DFT results

compound; method; remark; result
decomposition of adsorbed CH3NH to adsorbed CH3 and adsorbed NH on the Cu(111) surface; RPBE//rev-vdW-DF2; not checked against measurements; reaction energy (each species adsorbed separately) 0.67 eV
RuO3 on Ru(10-11); RPBE//rev-vdW-DF2; the same calculation in rev-vdW-DF2 missed its lab check on binding energies; "harmonic free energy of adsorption at 10 Pa (200 °C) -2.52 eV; harmonic free energy of adsorption at 10 Pa (300 °C) -2.23 eV; harmonic free energy of adsorption at 10 Pa (400 °C) -1.94 eV"